Simulation summary

At the detailed balance with unit sticking on optB88-vdW//rev-vdW-DF2 level, CH3NH2 adsorbed on the Ru(10-15) surface (remark: the same calculation in rev-vdW-DF2 missed its lab check on binding energies) shows a log10 of the desorption rate constant in s⁻¹ (200 °C) of 0.6, a log10 of the desorption rate constant in s⁻¹ (300 °C) of 3.2 and a log10 of the desorption rate constant in s⁻¹ (400 °C) of 5.1.